Calculated properties

Ag2CuAlSn intermetallic (space group Fmm2, orthorhombic) was studied in LDA (remark: doubtful: it includes the strain energy of another functional's geometry), where its formation energy equals 0.16 eV per atom.
Within r²SCAN, neutral v_{Cl} in francium scandium indium chloride Fr2ScInCl6 (space group Fm-3m, cubic) (simulation box of 30 atoms) is found to have a net spin moment of the cell of 1.001 μB and a largest spin moment on one atom of 0.237 μB.
A substitutional vanadium impurity at the Ta site in tantalum palladium telluride Ta2Pd9Te (space group P4/mmm, tetragonal) (1 in every 4 substituted) was studied in r²SCAN+D3(BJ), where its substitution energy equals 0.48 eV.
Within r²SCAN+SOC, a neutral In-on-V antisite (3-fold site) in V3InC2 (space group P63/mmc) (48-atom cell, from the pure elements) is found to have a formation energy of 3.59 eV.
Neutral v_{Br} in AcBr2I (space group Cmcm, orthorhombic) (vs. pure elements, 24 atoms/cell) was studied in HSE06+D3(BJ) (remark: doubtful: it includes the strain energy of another functional's geometry), where its formation energy equals 4.41 eV.
The (110) facet of Pt4PdZn5 intermetallic (space group P4/mmm, tetragonal) (t_film = 8.0 Å) was studied in HSE (remark: doubtful), where its density of states within about 0.2 eV of the Fermi level equals 0.290 states/eV per atom.
Within r²SCAN+SOC, the (110) surface of Hf2Ti3CN4 (space group I4mm) (4.4 Å film) is found to have a work function of 2.94 eV.
Within GAM, the (11-20) facet of hafnium titanium bismuth phosphide Hf3TiBi2P2 (space group P3m1, trigonal) (t_film = 9.4 Å) is found to have a work function of 3.96 eV.
A (100) slab of La3Ir intermetallic (film thickness ~11 Å) was studied in HSE12s, where its density of states within about 0.2 eV of the Fermi level equals 1.075 states/eV per atom.
Within HSE, the (010) facet of copper bismuth oxide CuBiO2 (space group C2/m, monoclinic) (t_film = 3.6 Å) is found to have a surface energy of 0.23 J/m².
NiCu4Al2 intermetallic (space group R3m, rhombohedral) was studied in GGA-PBEsol, where its formation energy equals -0.08 eV per atom.
A neutral Ti vacancy (site 2 of 3) in ZrTi3Pt4Si4 (space group Pm) (24-atom cell, from the pure elements) was studied in optB88-vdW (remark: doubtful: it includes the strain energy of another functional's geometry), where its formation energy equals 2.83 eV.
A (11-20) slab of AgCu2 intermetallic (film thickness ~8 Å, {211}-oriented with respect to the parent cubic axes) was studied in GGA-PBEsol, where its lattice constant a equals 6.497 Å, its lattice constant b equals 7.951 Å, its mean distance to the nearest neighbour equals 2.530 Å and its height between the outermost atoms equals 7.551 Å.
Se_{B} in platinum boride Pt2B (space group P6_3/mmc, hexagonal) (1 in every 8 substituted) was studied in r²SCAN+SOC, where its density of states within about 0.4 eV of the Fermi level equals 0.437 states/eV per atom.
A sheet of NaAlP2Se6 (space group C2) (1 layer) was studied in HSE06+D3, where its mean distance to the nearest neighbour equals 2.313 Å, its height between the outermost atoms equals 3.429 Å and its lattice constant a equals 6.417 Å.
Cd substituting for Mg (site 2 of 3) in Ba2Mg4InGa3 (space group P-4m2) (1 in 16) was studied in r²SCAN+SOC, where its density of states within about 0.4 eV of the Fermi level equals 0.577 states/eV per atom.